Computed values

Compound & Symmetry & System & Theory & Remark & Ω$_{rel}$ at q = 0 [Å^3] & Formation energy sensitivity to equibiaxial tensile strain in the (001) plane for the defect with charge 0, ∂E$_{form}$/∂ε [meV/%] & Minimum ∂E$_{form}$/∂ε over orientations, uniaxial tension along [110] with lateral relaxation, charge state 0 [meV/%] & Strain derivative of the defect formation energy for uniaxial stress along [110] (tensile strain positive), charge state 0, maximum over defect orientations [meV/%] \\
\hline
cubic BAs & F$\bar{4}$3m, no. 216 & (H$_{i}$ + v$_{B}$) complex, in its lowest form at each charge & HSE06 & not checked against measurements & 3.4 & -47 & -51 & 5 \\